Computed values

Calculations on the (100) surface of FeB-type TiSi (Pnma) (9.8 Å film) with DFT (PBEsol) yield a DOS near EF (about ±0.2 eV) of 0.594 states/eV per atom.